Calculated properties

tin platinum selenide SnPt<sub>2</sub>Se<sub>6</sub> (space group #162), nanosheet, thickness 1 layer by optB88-vdW → ionization potential (IP) 5.98 eV
Li3BaNb4O12 (space group Im-3), neutral Li vacancy, 40-atom cell by HSE06 → DOS near E<sub>F</sub> (about ±0.4 eV) 0.108 states/eV per atom
iron nickel boride Fe<sub>7</sub>NiB<sub>4</sub> (space group #38), neutral vacant Fe site (site 2 of 5), 36-site supercell, all Δμ = 0 relative to the elemental phases by LDA (remark: doubtful: it includes the strain energy of another functional's geometry) → E<sub>f</sub> 2.93 eV
ErAuSn (space group P63mc), (10-10) surface, 4.0 Å film by PBEsol → spin polarization near the Fermi level -77.49 %, largest local magnetic moment (spin contribution) 2.373 μB
cadmium tin telluride CdSn<sub>3</sub>Te<sub>4</sub> (space group #221) by r2SCAN → density 6.540 g/cm³, ⟨d<sub>NN</sub>⟩ 3.144 Å, unit cell dimension a 6.288 Å, average distance from Sn to its 6 nearest neighbors 3.144 Å, average distance from Cd to its 6 nearest neighbors 3.144 Å
Mg-Ag-In compound Mg<sub>8</sub>Ag<sub>2</sub>In (space group #44), Ga dopant on an In site, 1 out of 4 by HSE06 → substitution energy E<sub>sub</sub> -0.16 eV
CsSnF<sub>2</sub>Br(010) surface (space group #8), slab thickness = 10.7 Å by r2SCAN → electron affinity χ 2.23 eV
Ti2HfNb2C5 (space group R3m), neutral Nb-on-Ti antisite (site 2 of 2), 40-atom cell by OFR2 → DOS near E<sub>F</sub> (about ±0.4 eV) 0.284 states/eV per atom
Co-Pd compound CoPd<sub>2</sub> (space group #71), (110) surface plane, slab thickness = 10.9 Å by PBEsol → DOS near E<sub>F</sub> (about ±0.2 eV) 1.093 states/eV per atom, spin polarization near the Fermi level -72.27 %, largest local magnetic moment (spin contribution) 2.069 μB
ordered TiSnS<sub>0.5</sub>Se<sub>3.5</sub> (space group #1) by rVV10 → DOS near E<sub>F</sub> (about ±0.4 eV) 0.418 states/eV per atom
LaInOSe2 (space group Aem2), Lu substituting for La, 1 in 8 by r2SCAN → theoretical largest gap near E<sub>F</sub> 1.263 eV, theoretical energy gap between occupied and unoccupied states 1.263 eV
Ni-Cu-Al compound NiCu<sub>6</sub>Al (space group #123), Au dopant on a Cu site (next to 2 Al, 8 Cu and 2 Ni), 1 out of 24 by r2SCAN → DOS near E<sub>F</sub> (about ±0.4 eV) 0.366 states/eV per atom
Mo-Pt-Cu compound MoPt<sub>2</sub>Cu (space group #123), W dopant on a Mo site, 1 out of 8 by r2SCAN → unit cell dimension a 2.768 Å, cell parameter along the c axis 7.468 Å, mean distance between the dopant and its 12 nearest neighbours 2.750 Å, volume change per atom 0.078 %
cadmium zinc selenide CdZn<sub>2</sub>Se<sub>3</sub> (space group #156), Cu dopant on a Zn site (site 1 of 2), 1 out of 8 by LDA (remark: doubtful: it includes the strain energy of another functional's geometry) → substitution energy E<sub>sub</sub> 1.51 eV
Sc-Hf-Ir-Rh compound ScHfIrRh (space group #216), Ag dopant on a Rh site, 1 out of 8 by HSE06 → substitution energy E<sub>sub</sub> 1.98 eV
Ti-W-Ni compound Ti<sub>2</sub>WNi (space group #225), neutral vacant Ti site, 32-site supercell, all Δμ = 0 relative to the elemental phases by PET-OMat-S (machine-learned potential) → E<sub>f</sub> 3.58 eV
Nb5S2 (space group P-1) by r2SCAN → unit cell dimension a 5.571 Å, b-axis lattice constant 5.973 Å, cell parameter along the c axis 7.475 Å
ZrMoSeTe<sub>3</sub> (space group #156), neutral vacant Mo site, 24-site supercell, all Δμ = 0 relative to the elemental phases by PET-OMAD-S (machine-learned potential) (remark: doubtful: it includes the strain energy of another functional's geometry) → E<sub>f</sub> 2.82 eV
ordered In<sub>0.5</sub>Al<sub>0.5</sub>N (space group #31), neutral vacant In site (site 1 of 2), supercell of 32 atoms by r2SCAN → total spin moment m<sub>s</sub> of the cell 3 μB, largest local magnetic moment (spin contribution) 0.650 μB
Sc-Pt-Ag-In compound ScPtAgIn (space group #216), (110) surface plane, slab thickness = 7.0 Å by PBEsol → workfunction 4.24 eV
ZnCdSiF<sub>8</sub> (space group #8) by PET-MAD-S 1.6+D3(BJ) (machine-learned potential) (remark: doubtful: the cell and its end members may not have kept one structure) → enthalpy of mixing ΔH<sub>mix</sub> from the C2/m end members Zn<sub>2</sub>SiF<sub>8</sub> and Cd<sub>2</sub>SiF<sub>8</sub> 6.887 meV/atom
Ga<sub>5</sub>N<sub>2</sub>P<sub>3</sub> (space group #8), neutral vacant Ga site (site 4 of 5), supercell of 30 atoms by HSEsol (remark: doubtful: the moment doesn't fit the electron count, so bands are partly filled on this k-mesh) → theoretical largest gap near E<sub>F</sub> 0.396 eV, theoretical energy gap between occupied and unoccupied states 0.000 eV, total spin moment m<sub>s</sub> of the cell 2 μB, largest local magnetic moment (spin contribution) 0.586 μB
zirconium vanadium molybdenum germanide ZrV<sub>3</sub>Mo<sub>2</sub>Ge<sub>4</sub> (space group #38) by PET-OMat-S (machine-learned potential) → bulk modulus B<sub>0</sub> 161 GPa
titanium vanadium silicide Ti<sub>7</sub>VSi<sub>8</sub> (space group #47), Hf dopant on a Ti site (site 5 of 5), x_Hf = 14.3% by vdW-DF2 → DOS near E<sub>F</sub> (about ±0.4 eV) 0.624 states/eV per atom
zinc nitride ZnN<sub>6</sub> (space group #1) by r2SCAN → theoretical largest gap near E<sub>F</sub> 3.971 eV, theoretical energy gap between occupied and unoccupied states 3.971 eV
niobium molybdenum aluminum carbide Nb<sub>3</sub>MoAl<sub>2</sub>C<sub>2</sub> (space group #156), (11-20) surface plane, slab thickness = 7.7 Å by r2SCAN+SOC → DOS near E<sub>F</sub> (about ±0.2 eV) 0.514 states/eV per atom
K<sub>2</sub>Mg<sub>2</sub>Si<sub>2</sub>O<sub>7</sub>(10-10) surface (space group #162), slab thickness = 8.8 Å by HSE06 → ⟨d<sub>NN</sub>⟩ 1.842 Å, distance between the top and bottom atomic planes of the slab 8.232 Å, smallest interatomic separation 1.620 Å
Ir-Co-Al compound IrCo<sub>4</sub>Al<sub>5</sub> (space group #65), (100) surface plane, slab thickness = 8.1 Å by r2SCAN+rVV10 → theoretical electronic band gap 0.00 eV
La-Rh-Ga compound LaRh<sub>3</sub>Ga<sub>2</sub> (space group #191) by HSE06 → DOS near E<sub>F</sub> (about ±0.4 eV) 0.392 states/eV per atom
Li-Zr-Pd-Al compound LiZrPdAl (space group #216), Mg dopant on a Li site, 1 out of 8 by PET-OMAD-S (machine-learned potential) → substitution energy E<sub>sub</sub> 0.63 eV
Sr-Mg-Rh compound SrMg<sub>2</sub>Rh<sub>2</sub> (space group #139) by r2SCAN → unit cell dimension a 4.347 Å, cell parameter along the c axis 11.11 Å
Lu-Ag-Sn compound LuAgSn (space group #186), (10-10) surface plane, slab thickness = 8.0 Å by r2SCAN → DOS near E<sub>F</sub> (about ±0.2 eV) 0.500 states/eV per atom